InRh8La3 (space group R3m)
functional: DFT-r2SCAN
interband ε2 (3 eV): 16
interband ε2 (5 eV): 9.7

Ti3ZrSb2As2 (space group P3m1)
functional: DFT-r2SCAN
interband ε2 (3 eV): 16
interband ε2 (5 eV): 8.8

Al3ZnZr12 (space group P4/mmm)
functional: DFT-r2SCAN
interband ε2 (3 eV): 15
interband ε2 (5 eV): 6.1

CaAu2Ge2 (space group I4/mmm)
functional: DFT-r2SCAN
interband ε2 (0.5 eV): 48
interband ε2 (0.75 eV): 32
interband ε2 (1 eV): 21
interband ε2 (1.25 eV): 14
interband ε2 (1.5 eV): 10
interband ε2 (2 eV): 5.5

Sc5Co4Pt (space group P4/mmm)
functional: DFT-r2SCAN
interband ε2 (0.5 eV): 23
interband ε2 (0.75 eV): 23
interband ε2 (1 eV): 23
interband ε2 (1.25 eV): 17
interband ε2 (1.5 eV): 14
interband ε2 (2 eV): 15

PdRh5Mg2B2 (space group P4/mbm)
functional: DFT-r2SCAN
interband ε2 (0.5 eV): 46
interband ε2 (0.75 eV): 38
interband ε2 (1 eV): 35
interband ε2 (1.25 eV): 35
interband ε2 (1.5 eV): 30
interband ε2 (2 eV): 23

Nb4Ta5Zr (space group P4/mmm)
functional: DFT-r2SCAN
interband ε2 (0.5 eV): 119
interband ε2 (0.75 eV): 46
interband ε2 (1 eV): 22
interband ε2 (1.25 eV): 15
interband ε2 (1.5 eV): 12
interband ε2 (2 eV): 10

IrTeSe2 (space group P1)
functional: DFT-r2SCAN
interband ε2 (0.5 eV): 0.00
interband ε2 (0.75 eV): 0.21
interband ε2 (1 eV): 4.9
interband ε2 (1.25 eV): 8.3
interband ε2 (1.5 eV): 10
interband ε2 (2 eV): 15